Calculated properties

Task: estimate the HSE06 result for Pr2Ti2O7 (P21) (remark: 4f levels left out).
Answer: computed minimum direct band gap 4.60 eV

Q: What does r²SCAN+D4 give for the (0001) surface of AlGeSe (R-3m)?
A: The valence band maximum below the vacuum level is 4.53 eV.

Task: estimate the r²SCANh result for SrMg12Zn23O36 (Cm).
Answer: heat of formation -2.08 eV per atom

Task: estimate the PBEsol result for hexagonal Zr2GaN (No. 194).
Answer: incompressibility 158 GPa